Within vdW-DF-cx, In2HfO5 in Cmcm is found to have a theoretical band gap E_g of 2.5 eV.
A neutral Cu_Zr center in Cu2MnZrS4 in Fmm2 (32-atom supercell, elemental reference states) was studied in r²SCAN, where its defect formation energy equals 4.6 eV.
Within r²SCAN, an Al_Si center (site 1 of 4) in SnSi4C5 in Cm (1 in every 12 substituted) is found to have a ΔE_sub of 1.3 eV.
ScFeAl5 in P4/mmm was studied in optB88-vdW, where its density of states within about 0.4 eV of the Fermi energy equals 0.436 states/eV per atom.
Within PBEsol+DMFT, a Li_Ni center (site 1 of 2) in La4Ni3O8 in I4/mmm (1 in every 6 substituted) is found to have a highest long-lived on-site d-electron moment in the paramagnetic (PM) phase of 1.706 μB and a maximum equal-time d-shell moment of 1.815 μB.
La4Ru4SnGeSi2 in I4mm was studied in HSE06, where its V/N equals 23 Å³/atom.
Within MS-PBEl, TiRhP(10-10) in P-62m (16.2 Å slab) is found to have a theoretical band gap E_g of 0.0 eV.
L11 PtCu was studied in SG4, where its density of states within about 0.4 eV of the Fermi energy equals 0.563 states/eV per atom.